Relaxed structures from a DFT study of these cases:
- a 2-atom Ru cluster on fluorinated α-Al2O3(0001), with 15.3 bridging F per nm²
- a single Ru adatom on fluorinated α-Al2O3(0001), with 15.3 bridging F per nm²
- a 3-atom Ru cluster on fluorinated α-Al2O3(0001), with 15.3 bridging F per nm²
- a 4-atom Ru cluster on fluorinated α-Al2O3(0001), with 15.3 bridging F per nm²
- a 5-atom Ru cluster on fluorinated α-Al2O3(0001), with 15.3 bridging F per nm²
- a 6-atom Ru cluster on fluorinated α-Al2O3(0001), with 15.3 bridging F per nm²

They can include metastable forms and reference structures, such as a clean host or a free molecule. Learned potentials proposed many of the starting structures, and made any amorphous part.

A slab (Al42F42O42Ru3, net moment 8 μB), relaxed in r2SCAN+rVV10 with the first 28 atoms held:
129
Lattice="12.5758 0 0 -6.2879 10.891 0 0 0 24.8" pbc="T T F"
F 10.911 0.64 2
F 1.388 1.123 2
F 3.873 1.349 2
F 6.419 2.195 2
F 9.472 2.679 2
F -0.618 2.905 2
F 1.928 3.751 2
F 4.981 4.235 2
F 7.466 4.461 2
F -2.564 5.307 2
F 0.489 5.791 2
F 2.975 6.017 2
F 5.521 6.863 2
F -4.002 7.347 2
F -1.516 7.573 2
F 1.03 8.419 2
F 4.082 8.903 2
F 6.568 9.129 2
F -3.462 9.975 2
F -0.409 10.458 2
F 2.077 10.684 2
Al 5.39 1.037 2.824
Al 0.899 2.593 2.824
Al 8.984 4.149 2.824
Al 4.492 5.705 2.824
Al 0.001 7.261 2.824
Al -4.49 8.817 2.824
Al 3.594 10.373 2.824
Al 2.696 0.519 3.152
Al 10.78 2.075 3.152
Al 6.289 3.631 3.152
Al 1.797 5.186 3.152
Al -2.694 6.742 3.152
Al 5.39 8.297 3.152
Al 0.9 9.854 3.152
O 4.28 0.076 4.066
O 6.778 0.556 4.066
O 9.604 0.924 4.066
O -0.21 1.632 4.067
O 2.287 2.111 4.068
O 5.113 2.479 4.065
O 7.873 3.188 4.065
O 10.372 3.668 4.066
O 0.622 4.035 4.066
O 3.381 4.744 4.066
O 5.88 5.223 4.066
O 8.706 5.591 4.066
O -1.11 6.3 4.066
O 1.388 6.78 4.066
O 4.214 7.147 4.065
O 6.975 7.856 4.066
O -3.103 8.336 4.066
O -0.276 8.704 4.066
O 2.483 9.412 4.066
O 4.981 9.891 4.065
O -4.767 10.26 4.066
Al 8.085 1.557 4.882
Al 3.595 3.113 4.881
Al -0.898 4.668 4.881
Al 7.186 6.223 4.885
Al 2.695 7.779 4.882
Al -1.795 9.335 4.88
Al -6.288 10.889 4.877
Al 5.393 1.038 5.424
Al 0.899 2.594 5.426
Al 8.983 4.15 5.425
Al 4.492 5.705 5.426
Al 0.002 7.261 5.426
Al -4.491 8.815 5.425
Al 3.592 10.373 5.425
O 8.362 0.113 6.242
O 11.187 0.486 6.238
O 1.115 0.959 6.248
O 3.872 1.669 6.24
O 6.697 2.039 6.242
O 9.196 2.518 6.241
O -0.621 3.224 6.242
O 2.206 3.593 6.243
O 4.704 4.072 6.241
O 7.463 4.78 6.242
O -2.284 5.149 6.24
O 0.215 5.629 6.242
O 2.972 6.336 6.242
O 5.798 6.705 6.239
O 8.3 7.183 6.239
O -1.519 7.894 6.241
O 1.307 8.262 6.242
O 3.806 8.741 6.24
O 6.565 9.453 6.24
O -3.187 9.819 6.244
O -0.685 10.298 6.243
Al 2.703 0.524 7.151
Al 10.777 2.079 7.163
Al 6.288 3.631 7.165
Al 1.797 5.186 7.164
Al -2.695 6.739 7.162
Al 5.387 8.297 7.159
Al 0.901 9.854 7.164
Al 12.564 0.005 7.469
Al 8.084 1.557 7.478
Al 3.594 3.113 7.478
Al -0.897 4.67 7.478
Al 7.189 6.221 7.484
Al 2.697 7.778 7.479
Al -1.791 9.335 7.475
F 7.057 0.401 8.311
F 9.601 1.244 8.309
F -0.485 1.471 8.309
F 2.563 1.951 8.307
F 5.107 2.795 8.31
F 7.598 3.025 8.311
F -1.927 3.515 8.311
F 0.617 4.354 8.311
F 3.107 4.58 8.312
F 6.152 5.069 8.307
F 8.707 5.908 8.308
F -1.381 6.14 8.307
F 1.667 6.624 8.312
F 4.213 7.468 8.312
F 6.708 7.706 8.286
F -2.827 8.183 8.307
F -0.28 9.022 8.311
F 2.212 9.249 8.311
F 5.25 9.741 8.302
F -4.78 10.573 8.328
F -2.291 10.801 8.313
Ru -4.716 9.235 10.594
Ru 6.087 8.557 12.007
Ru -4.321 7.671 12.307

A slab (Al42F42O42Ru3, net moment 8 μB), relaxed in r2SCAN+rVV10 with the first 28 atoms held:
129
Lattice="12.5758 0 0 -6.2879 10.891 0 0 0 24.8" pbc="T T F"
F 10.911 0.64 2
F 1.388 1.123 2
F 3.873 1.349 2
F 6.419 2.195 2
F 9.472 2.679 2
F -0.618 2.905 2
F 1.928 3.751 2
F 4.981 4.235 2
F 7.466 4.461 2
F -2.564 5.307 2
F 0.489 5.791 2
F 2.975 6.017 2
F 5.521 6.863 2
F -4.002 7.347 2
F -1.516 7.573 2
F 1.03 8.419 2
F 4.082 8.903 2
F 6.568 9.129 2
F -3.462 9.975 2
F -0.409 10.458 2
F 2.077 10.684 2
Al 5.39 1.037 2.824
Al 0.899 2.593 2.824
Al 8.984 4.149 2.824
Al 4.492 5.705 2.824
Al 0.001 7.261 2.824
Al -4.49 8.817 2.824
Al 3.594 10.373 2.824
Al 2.695 0.518 3.152
Al 10.78 2.074 3.153
Al 6.289 3.63 3.151
Al 1.797 5.187 3.152
Al -2.694 6.742 3.152
Al 5.39 8.299 3.152
Al 0.899 9.854 3.152
O 4.28 0.076 4.066
O 6.778 0.556 4.065
O 9.605 0.924 4.066
O -0.211 1.632 4.066
O 2.287 2.113 4.066
O 5.114 2.48 4.064
O 7.872 3.188 4.067
O 10.371 3.668 4.066
O 0.623 4.036 4.067
O 3.381 4.744 4.065
O 5.88 5.223 4.066
O 8.706 5.591 4.067
O -1.11 6.299 4.065
O 1.389 6.78 4.066
O 4.215 7.147 4.066
O 6.975 7.856 4.065
O -3.103 8.335 4.065
O -0.277 8.703 4.065
O 2.483 9.412 4.066
O 4.981 9.892 4.066
O -4.767 10.259 4.066
Al 0.001 0 4.883
Al 8.086 1.555 4.882
Al 3.595 3.112 4.876
Al -0.898 4.668 4.883
Al 7.187 6.225 4.88
Al 2.695 7.781 4.882
Al -1.796 9.334 4.883
Al 5.39 1.033 5.423
Al 0.899 2.593 5.427
Al 8.984 4.149 5.427
Al 4.493 5.707 5.423
Al 0 7.262 5.425
Al -4.49 8.817 5.425
Al 3.594 10.373 5.427
O 8.362 0.114 6.242
O 11.188 0.483 6.242
O 1.113 0.961 6.242
O 3.87 1.666 6.24
O 6.696 2.036 6.238
O 9.196 2.518 6.243
O -0.62 3.225 6.243
O 2.209 3.596 6.247
O 4.706 4.072 6.239
O 7.46 4.781 6.247
O -2.285 5.149 6.242
O 0.213 5.63 6.239
O 2.973 6.334 6.241
O 5.8 6.706 6.24
O 8.3 7.184 6.241
O -1.519 7.892 6.241
O 1.308 8.261 6.241
O 3.807 8.739 6.241
O 6.566 9.449 6.239
O -3.184 9.816 6.241
O -0.684 10.295 6.241
Al 6.29 3.622 7.148
Al 2.693 0.513 7.166
Al 10.78 2.075 7.166
Al 1.791 5.191 7.154
Al -2.69 6.741 7.166
Al 5.394 8.301 7.159
Al 0.898 9.856 7.166
Al 12.575 0 7.481
Al 8.086 1.557 7.481
Al 3.594 3.096 7.468
Al -0.895 4.666 7.481
Al 7.195 6.232 7.476
Al 2.692 7.783 7.478
Al -1.795 9.334 7.48
F 7.054 0.404 8.309
F 9.6 1.244 8.312
F -0.485 1.469 8.31
F 2.563 1.955 8.308
F 5.11 2.802 8.305
F 7.594 3.033 8.303
F -1.925 3.512 8.312
F 0.628 4.353 8.304
F 3.131 4.583 8.315
F 6.138 5.081 8.311
F 8.703 5.906 8.309
F -1.379 6.136 8.31
F 1.671 6.619 8.308
F 4.214 7.453 8.3
F 6.702 7.696 8.306
F -2.825 8.178 8.309
F -0.279 9.021 8.309
F 2.212 9.251 8.309
F 5.255 9.733 8.306
F -4.774 10.573 8.309
F -2.282 10.804 8.308
Ru 4.524 5.355 10.405
Ru 5.661 6.004 12.299
Ru 3.381 5.206 12.406

A slab (Al42F42O42Ru3, net moment 8 μB), relaxed in r2SCAN+rVV10 with the first 28 atoms held:
129
Lattice="12.5758 0 0 -6.2879 10.891 0 0 0 24.8" pbc="T T F"
F 10.911 0.64 2
F 1.388 1.123 2
F 3.873 1.349 2
F 6.419 2.195 2
F 9.472 2.679 2
F -0.618 2.905 2
F 1.928 3.751 2
F 4.981 4.235 2
F 7.466 4.461 2
F -2.564 5.307 2
F 0.489 5.791 2
F 2.975 6.017 2
F 5.521 6.863 2
F -4.002 7.347 2
F -1.516 7.573 2
F 1.03 8.419 2
F 4.082 8.903 2
F 6.568 9.129 2
F -3.462 9.975 2
F -0.409 10.458 2
F 2.077 10.684 2
Al 5.39 1.037 2.824
Al 0.899 2.593 2.824
Al 8.984 4.149 2.824
Al 4.492 5.705 2.824
Al 0.001 7.261 2.824
Al -4.49 8.817 2.824
Al 3.594 10.373 2.824
Al 2.696 0.519 3.152
Al 10.78 2.074 3.151
Al 6.289 3.63 3.152
Al 1.798 5.187 3.152
Al -2.694 6.743 3.152
Al 5.39 8.298 3.152
Al 0.899 9.854 3.153
O 4.28 0.076 4.065
O 6.779 0.556 4.065
O 9.605 0.924 4.067
O -0.212 1.632 4.066
O 2.286 2.112 4.066
O 5.114 2.48 4.065
O 7.873 3.188 4.065
O 10.371 3.668 4.064
O 0.622 4.035 4.065
O 3.381 4.743 4.066
O 5.88 5.224 4.066
O 8.706 5.591 4.066
O -1.109 6.299 4.066
O 1.388 6.779 4.067
O 4.215 7.148 4.065
O 6.975 7.856 4.065
O -3.103 8.335 4.065
O -0.276 8.703 4.066
O 2.484 9.411 4.066
O 4.981 9.892 4.067
O -4.768 10.259 4.065
Al 0.002 0 4.881
Al 8.084 1.556 4.882
Al 3.596 3.111 4.882
Al -0.898 4.667 4.876
Al 7.186 6.224 4.883
Al 2.696 7.78 4.883
Al -1.795 9.335 4.883
Al 5.392 1.037 5.426
Al 0.9 2.592 5.423
Al 8.98 4.152 5.423
Al 4.494 5.705 5.425
Al 0.001 7.261 5.427
Al -4.491 8.816 5.425
Al 3.594 10.372 5.427
O 8.363 0.114 6.243
O 11.19 0.484 6.248
O 1.111 0.96 6.241
O 3.871 1.67 6.24
O 6.699 2.038 6.242
O 9.195 2.519 6.238
O -0.622 3.224 6.24
O 2.204 3.596 6.24
O 4.705 4.073 6.242
O 7.463 4.781 6.241
O -2.287 5.152 6.239
O 0.215 5.626 6.247
O 2.973 6.336 6.24
O 5.799 6.706 6.241
O 8.298 7.185 6.241
O -1.52 7.892 6.242
O 1.308 8.261 6.242
O 3.807 8.741 6.242
O 6.564 9.447 6.24
O -3.183 9.816 6.239
O -0.683 10.296 6.241
Al 10.771 2.078 7.147
Al 2.699 0.515 7.158
Al 6.29 3.631 7.165
Al 1.804 5.189 7.155
Al -2.698 6.747 7.166
Al 5.388 8.296 7.166
Al 0.9 9.854 7.166
Al 8.085 1.555 7.481
Al 3.599 3.114 7.479
Al -0.909 4.676 7.468
Al 7.185 6.224 7.479
Al 2.693 7.778 7.482
Al -1.794 9.337 7.481
Al -6.283 10.88 7.477
F 7.058 0.4 8.312
F 9.609 1.244 8.303
F -0.47 1.48 8.315
F 2.555 1.959 8.297
F 5.112 2.796 8.308
F 7.603 3.026 8.309
F -1.923 3.51 8.307
F 0.608 4.332 8.314
F 3.104 4.582 8.305
F 6.157 5.068 8.309
F 8.702 5.91 8.309
F -1.383 6.139 8.308
F 1.659 6.617 8.303
F 4.209 7.463 8.31
F 6.7 7.694 8.309
F -2.828 8.184 8.309
F -0.28 9.021 8.31
F 2.21 9.247 8.311
F 5.256 9.738 8.309
F -4.768 10.573 8.304
F -2.281 10.809 8.305
Ru 0.568 2.672 10.4
Ru 0.526 1.346 12.284
Ru 1.52 3.552 12.309

A slab (Al42F42O42Ru3, net moment 8 μB), relaxed in r2SCAN+rVV10 with the first 28 atoms held:
129
Lattice="12.5758 0 0 -6.2879 10.891 0 0 0 24.8" pbc="T T F"
F 10.911 0.64 2
F 1.388 1.123 2
F 3.873 1.349 2
F 6.419 2.195 2
F 9.472 2.679 2
F -0.618 2.905 2
F 1.928 3.751 2
F 4.981 4.235 2
F 7.466 4.461 2
F -2.564 5.307 2
F 0.489 5.791 2
F 2.975 6.017 2
F 5.521 6.863 2
F -4.002 7.347 2
F -1.516 7.573 2
F 1.03 8.419 2
F 4.082 8.903 2
F 6.568 9.129 2
F -3.462 9.975 2
F -0.409 10.458 2
F 2.077 10.684 2
Al 5.39 1.037 2.824
Al 0.899 2.593 2.824
Al 8.984 4.149 2.824
Al 4.492 5.705 2.824
Al 0.001 7.261 2.824
Al -4.49 8.817 2.824
Al 3.594 10.373 2.824
Al 2.695 0.518 3.152
Al 10.78 2.075 3.153
Al 6.289 3.63 3.151
Al 1.796 5.187 3.152
Al -2.694 6.742 3.152
Al 5.39 8.299 3.152
Al 0.899 9.854 3.152
O 4.28 0.076 4.066
O 6.778 0.556 4.065
O 9.605 0.924 4.065
O -0.211 1.632 4.066
O 2.287 2.112 4.066
O 5.114 2.479 4.065
O 7.872 3.189 4.067
O 10.371 3.668 4.066
O 0.623 4.036 4.067
O 3.381 4.744 4.065
O 5.88 5.223 4.066
O 8.706 5.591 4.067
O -1.11 6.3 4.065
O 1.389 6.78 4.065
O 4.215 7.147 4.066
O 6.975 7.856 4.065
O -3.103 8.335 4.065
O -0.276 8.703 4.066
O 2.483 9.412 4.066
O 4.981 9.891 4.066
O -4.767 10.259 4.066
Al 0.001 0 4.882
Al 8.086 1.555 4.882
Al 3.595 3.111 4.876
Al -0.898 4.668 4.883
Al 7.187 6.225 4.88
Al 2.695 7.781 4.882
Al -1.796 9.334 4.883
Al 5.39 1.032 5.424
Al 0.899 2.593 5.427
Al 8.984 4.15 5.427
Al 4.492 5.706 5.422
Al 0 7.263 5.425
Al -4.49 8.817 5.425
Al 3.594 10.373 5.427
O 8.361 0.113 6.241
O 11.189 0.483 6.241
O 1.113 0.961 6.241
O 3.87 1.666 6.24
O 6.696 2.035 6.238
O 9.196 2.518 6.242
O -0.621 3.225 6.242
O 2.208 3.597 6.246
O 4.706 4.072 6.239
O 7.46 4.781 6.248
O -2.285 5.15 6.242
O 0.213 5.63 6.239
O 2.973 6.334 6.241
O 5.8 6.704 6.242
O 8.3 7.183 6.24
O -1.519 7.892 6.241
O 1.308 8.261 6.242
O 3.806 8.739 6.241
O 6.565 9.449 6.239
O -3.184 9.816 6.241
O -0.684 10.294 6.241
Al 6.291 3.621 7.146
Al 2.693 0.513 7.166
Al 10.78 2.075 7.166
Al 1.792 5.192 7.154
Al -2.691 6.741 7.166
Al 5.392 8.302 7.16
Al 0.899 9.855 7.166
Al -0.001 0 7.48
Al 8.086 1.556 7.481
Al 3.592 3.098 7.468
Al -0.895 4.666 7.482
Al 7.194 6.233 7.476
Al 2.693 7.782 7.48
Al -1.795 9.334 7.48
F 7.053 0.403 8.308
F 9.6 1.245 8.312
F -0.484 1.47 8.31
F 2.563 1.955 8.309
F 5.109 2.804 8.307
F 7.594 3.031 8.302
F -1.925 3.512 8.311
F 0.628 4.353 8.304
F 3.131 4.584 8.313
F 6.141 5.075 8.315
F 8.701 5.905 8.309
F -1.38 6.136 8.31
F 1.671 6.619 8.308
F 4.214 7.456 8.3
F 6.701 7.695 8.307
F -2.826 8.178 8.309
F -0.28 9.02 8.309
F 2.21 9.25 8.31
F 5.256 9.734 8.306
F -4.773 10.573 8.308
F -2.282 10.804 8.309
Ru 4.595 5.328 10.406
Ru 3.331 5.599 12.314
Ru 5.747 5.739 12.359

A slab (Al42F42O42Ru3, net moment 8 μB), relaxed in r2SCAN+rVV10 with the first 28 atoms held:
129
Lattice="12.5758 0 0 -6.2879 10.891 0 0 0 24.8" pbc="T T F"
F 10.911 0.64 2
F 1.388 1.123 2
F 3.873 1.349 2
F 6.419 2.195 2
F 9.472 2.679 2
F -0.618 2.905 2
F 1.928 3.751 2
F 4.981 4.235 2
F 7.466 4.461 2
F -2.564 5.307 2
F 0.489 5.791 2
F 2.975 6.017 2
F 5.521 6.863 2
F -4.002 7.347 2
F -1.516 7.573 2
F 1.03 8.419 2
F 4.082 8.903 2
F 6.568 9.129 2
F -3.462 9.975 2
F -0.409 10.458 2
F 2.077 10.684 2
Al 5.39 1.037 2.824
Al 0.899 2.593 2.824
Al 8.984 4.149 2.824
Al 4.492 5.705 2.824
Al 0.001 7.261 2.824
Al -4.49 8.817 2.824
Al 3.594 10.373 2.824
Al 2.696 0.518 3.15
Al 10.78 2.075 3.15
Al 6.289 3.63 3.149
Al 1.797 5.187 3.15
Al -2.694 6.742 3.149
Al 5.39 8.298 3.15
Al 0.9 9.854 3.15
O 4.28 0.076 4.065
O 6.778 0.557 4.065
O 9.604 0.924 4.064
O -0.211 1.632 4.064
O 2.287 2.112 4.065
O 5.113 2.479 4.064
O 7.873 3.188 4.065
O 10.371 3.668 4.064
O 0.622 4.034 4.065
O 3.382 4.743 4.064
O 5.88 5.223 4.064
O 8.706 5.591 4.065
O -1.11 6.3 4.064
O 1.389 6.781 4.065
O 4.215 7.147 4.065
O 6.976 7.855 4.064
O -3.103 8.336 4.064
O -0.277 8.703 4.064
O 2.484 9.412 4.064
O 4.982 9.892 4.064
O -4.768 10.259 4.064
Al 0.001 0 4.88
Al 8.086 1.556 4.881
Al 3.594 3.112 4.877
Al -0.898 4.668 4.88
Al 7.186 6.224 4.88
Al 2.696 7.78 4.885
Al -1.795 9.335 4.88
Al 5.391 1.036 5.423
Al 0.898 2.593 5.423
Al 8.983 4.149 5.424
Al 4.492 5.706 5.424
Al 0.002 7.261 5.424
Al -4.49 8.816 5.423
Al 3.592 10.372 5.424
O 8.36 0.115 6.239
O 11.188 0.481 6.241
O 1.112 0.961 6.241
O 3.871 1.668 6.241
O 6.695 2.038 6.242
O 9.195 2.518 6.242
O -0.622 3.223 6.241
O 2.206 3.594 6.241
O 4.704 4.073 6.242
O 7.464 4.78 6.244
O -2.286 5.149 6.241
O 0.21 5.625 6.236
O 2.971 6.334 6.239
O 5.804 6.704 6.235
O 8.3 7.185 6.241
O -1.519 7.891 6.241
O 1.308 8.262 6.24
O 3.806 8.742 6.239
O 6.566 9.449 6.239
O -3.184 9.816 6.241
O -0.684 10.296 6.241
Al 2.694 0.517 7.163
Al 10.779 2.073 7.163
Al 6.289 3.63 7.161
Al 1.793 5.187 7.156
Al -2.693 6.741 7.162
Al 5.393 8.298 7.156
Al 0.9 9.853 7.163
Al 12.575 -0.001 7.475
Al 8.084 1.555 7.475
Al 3.592 3.108 7.469
Al -0.898 4.666 7.474
Al 7.188 6.225 7.474
Al 2.695 7.779 7.488
Al -1.795 9.335 7.475
F 7.052 0.402 8.308
F 9.599 1.243 8.31
F -0.487 1.467 8.311
F 2.565 1.956 8.31
F 5.105 2.805 8.316
F 7.596 3.024 8.311
F -1.927 3.512 8.31
F 0.618 4.348 8.305
F 3.112 4.579 8.312
F 6.156 5.07 8.315
F 8.702 5.91 8.31
F -1.382 6.134 8.31
F 1.641 6.622 8.289
F 4.226 7.445 8.279
F 6.709 7.697 8.303
F -2.823 8.179 8.311
F -0.281 9.021 8.311
F 2.214 9.257 8.303
F 5.259 9.734 8.308
F -4.774 10.577 8.31
F -2.282 10.803 8.31
Ru 4.026 5.847 11.017
Ru 2.064 6.994 11.674
Ru 4.167 8.049 11.857

A slab (Al42F42O42Ru3, net moment 8 μB), relaxed in r2SCAN+rVV10 with the first 28 atoms held:
129
Lattice="12.5758 0 0 -6.2879 10.891 0 0 0 24.8" pbc="T T F"
F 10.911 0.64 2
F 1.388 1.123 2
F 3.873 1.349 2
F 6.419 2.195 2
F 9.472 2.679 2
F -0.618 2.905 2
F 1.928 3.751 2
F 4.981 4.235 2
F 7.466 4.461 2
F -2.564 5.307 2
F 0.489 5.791 2
F 2.975 6.017 2
F 5.521 6.863 2
F -4.002 7.347 2
F -1.516 7.573 2
F 1.03 8.419 2
F 4.082 8.903 2
F 6.568 9.129 2
F -3.462 9.975 2
F -0.409 10.458 2
F 2.077 10.684 2
Al 5.39 1.037 2.824
Al 0.899 2.593 2.824
Al 8.984 4.149 2.824
Al 4.492 5.705 2.824
Al 0.001 7.261 2.824
Al -4.49 8.817 2.824
Al 3.594 10.373 2.824
Al 2.695 0.518 3.153
Al 10.78 2.075 3.153
Al 6.29 3.63 3.152
Al 1.796 5.187 3.152
Al -2.694 6.742 3.153
Al 5.39 8.299 3.152
Al 0.899 9.854 3.152
O 4.28 0.076 4.066
O 6.778 0.556 4.065
O 9.605 0.924 4.066
O -0.211 1.632 4.066
O 2.287 2.113 4.066
O 5.113 2.48 4.064
O 7.872 3.188 4.067
O 10.371 3.668 4.066
O 0.623 4.036 4.067
O 3.382 4.744 4.065
O 5.88 5.223 4.066
O 8.706 5.591 4.067
O -1.11 6.299 4.065
O 1.389 6.779 4.066
O 4.215 7.147 4.066
O 6.975 7.856 4.065
O -3.103 8.335 4.066
O -0.276 8.703 4.066
O 2.483 9.412 4.066
O 4.981 9.892 4.066
O -4.767 10.259 4.066
Al 0.001 0 4.883
Al 8.086 1.555 4.882
Al 3.595 3.112 4.876
Al -0.898 4.668 4.883
Al 7.187 6.225 4.88
Al 2.695 7.78 4.882
Al -1.796 9.334 4.883
Al 5.39 1.033 5.423
Al 0.899 2.592 5.427
Al 8.984 4.15 5.428
Al 4.493 5.706 5.423
Al 0 7.263 5.425
Al -4.49 8.817 5.425
Al 3.594 10.373 5.427
O 8.361 0.114 6.241
O 11.188 0.484 6.241
O 1.113 0.961 6.242
O 3.87 1.666 6.24
O 6.696 2.036 6.238
O 9.196 2.517 6.242
O -0.62 3.225 6.242
O 2.208 3.596 6.247
O 4.706 4.072 6.241
O 7.46 4.781 6.247
O -2.285 5.15 6.242
O 0.213 5.629 6.239
O 2.972 6.334 6.241
O 5.8 6.705 6.241
O 8.3 7.184 6.24
O -1.52 7.892 6.241
O 1.308 8.261 6.242
O 3.807 8.739 6.24
O 6.566 9.449 6.239
O -3.183 9.816 6.241
O -0.684 10.295 6.241
Al 6.291 3.622 7.148
Al 2.693 0.513 7.166
Al 10.78 2.075 7.166
Al 1.791 5.192 7.154
Al -2.691 6.741 7.166
Al 5.393 8.301 7.159
Al 0.899 9.855 7.166
Al -0.001 0 7.48
Al 8.086 1.557 7.481
Al 3.593 3.096 7.467
Al -0.895 4.666 7.482
Al 7.194 6.232 7.476
Al 2.693 7.783 7.479
Al -1.795 9.334 7.48
F 7.054 0.404 8.309
F 9.6 1.243 8.311
F -0.484 1.47 8.31
F 2.562 1.956 8.308
F 5.109 2.803 8.307
F 7.594 3.032 8.304
F -1.925 3.513 8.312
F 0.628 4.351 8.303
F 3.132 4.583 8.313
F 6.138 5.078 8.312
F 8.702 5.907 8.309
F -1.379 6.137 8.31
F 1.671 6.619 8.307
F 4.214 7.456 8.3
F 6.702 7.696 8.306
F -2.826 8.179 8.309
F -0.279 9.02 8.309
F 2.21 9.251 8.31
F 5.255 9.734 8.306
F -4.774 10.573 8.309
F -2.281 10.804 8.308
Ru 4.542 5.329 10.403
Ru 3.281 5.448 12.329
Ru 5.662 5.885 12.34

A slab (Al42F42O42Ru3, net moment 6 μB), relaxed in PBEsol with the first 28 atoms held:
129
Lattice="12.5758 0 0 -6.2879 10.891 0 0 0 24.8" pbc="T T F"
F 10.911 0.64 2
F 1.388 1.123 2
F 3.873 1.349 2
F 6.419 2.195 2
F 9.472 2.679 2
F -0.618 2.905 2
F 1.928 3.751 2
F 4.981 4.235 2
F 7.466 4.461 2
F -2.564 5.307 2
F 0.489 5.791 2
F 2.975 6.017 2
F 5.521 6.863 2
F -4.002 7.347 2
F -1.516 7.573 2
F 1.03 8.419 2
F 4.082 8.903 2
F 6.568 9.129 2
F -3.462 9.975 2
F -0.409 10.458 2
F 2.077 10.684 2
Al 5.39 1.037 2.824
Al 0.899 2.593 2.824
Al 8.984 4.149 2.824
Al 4.492 5.705 2.824
Al 0.001 7.261 2.824
Al -4.49 8.817 2.824
Al 3.594 10.373 2.824
Al 2.695 0.518 3.168
Al 10.78 2.075 3.168
Al 6.289 3.63 3.167
Al 1.797 5.187 3.167
Al -2.694 6.742 3.168
Al 5.391 8.299 3.167
Al 0.899 9.854 3.168
O 4.28 0.077 4.08
O 6.777 0.555 4.079
O 9.605 0.923 4.079
O -0.21 1.634 4.08
O 2.286 2.113 4.08
O 5.114 2.478 4.078
O 7.873 3.19 4.081
O 10.37 3.668 4.079
O 0.623 4.035 4.081
O 3.382 4.745 4.079
O 5.879 5.223 4.08
O 8.706 5.59 4.081
O -1.11 6.301 4.079
O 1.388 6.78 4.079
O 4.216 7.146 4.08
O 6.975 7.857 4.079
O -3.104 8.335 4.079
O -0.276 8.702 4.079
O 2.484 9.413 4.08
O 4.98 9.892 4.079
O -4.766 10.258 4.08
Al 0.001 0 4.904
Al 8.086 1.555 4.904
Al 3.595 3.112 4.9
Al -0.898 4.668 4.905
Al 7.186 6.225 4.904
Al 2.696 7.78 4.905
Al -1.796 9.334 4.905
Al 5.39 1.034 5.437
Al 0.899 2.594 5.44
Al 8.984 4.15 5.44
Al 4.492 5.706 5.437
Al 0.001 7.262 5.438
Al -4.49 8.816 5.439
Al 3.594 10.373 5.44
O 8.36 0.114 6.264
O 11.19 0.485 6.263
O 1.113 0.96 6.264
O 3.869 1.667 6.263
O 6.698 2.037 6.26
O 9.197 2.516 6.265
O -0.622 3.225 6.265
O 2.209 3.597 6.27
O 4.707 4.07 6.262
O 7.46 4.781 6.271
O -2.284 5.151 6.265
O 0.214 5.628 6.263
O 2.972 6.336 6.264
O 5.8 6.706 6.265
O 8.3 7.182 6.264
O -1.521 7.892 6.264
O 1.309 8.263 6.264
O 3.807 8.739 6.263
O 6.564 9.45 6.262
O -3.183 9.817 6.264
O -0.684 10.294 6.264
Al 2.694 0.515 7.192
Al 10.78 2.075 7.192
Al 6.29 3.622 7.178
Al 1.795 5.192 7.186
Al -2.692 6.741 7.193
Al 5.392 8.301 7.189
Al 0.899 9.855 7.192
Al -0.001 0.001 7.508
Al 8.086 1.556 7.509
Al 3.593 3.101 7.502
Al -0.895 4.666 7.509
Al 7.19 6.23 7.51
Al 2.694 7.783 7.509
Al -1.796 9.334 7.508
F 7.051 0.403 8.349
F -0.483 1.473 8.35
F 2.56 1.954 8.349
F 5.113 2.795 8.346
F 7.597 3.033 8.343
F 0.628 4.352 8.346
F 8.703 5.905 8.35
F 1.666 6.621 8.347
F 4.215 7.458 8.344
F 6.703 7.7 8.347
F 2.21 9.254 8.35
F 5.254 9.736 8.347
F -4.772 10.573 8.349
F -2.282 10.806 8.349
F 9.602 1.244 8.352
F -1.927 3.512 8.352
F 3.131 4.587 8.357
F 6.137 5.073 8.356
F -1.38 6.137 8.351
F -2.826 8.178 8.351
F -0.279 9.02 8.35
Ru 4.638 5.274 10.688
Ru 3.399 5.508 12.538
Ru 5.798 5.669 12.56
